First-principles data

crystal, symmetry, case, functional, result, measured
ZnSrAsF, P4/nmm, -, PBEsol, unit-cell parameter a 4.074 Å; lattice constant c 9.028 Å; mass per unit volume 5.473 g/cm³; mean distance to the closest neighbouring atom 2.512 Å, -
cubic BAs, F-43m, -1.2% biaxial strain in the (111) plane, PBEsol, unit-cell parameter a 4.741 Å; mass per unit volume 5.344 g/cm³; mean distance to the closest neighbouring atom 2.049 Å; minimum distance from B to its nearest neighbors 2.049 Å; longest B bond length in the first coordination shell 2.065 Å; ε_zz (z normal to the (111) plane) 0.303 %, "unstrained BAs (F-43m): a = 4.777 Å; unstrained BAs (zincblende, F-43m): density = 5.22 g/cm³ (300 K)"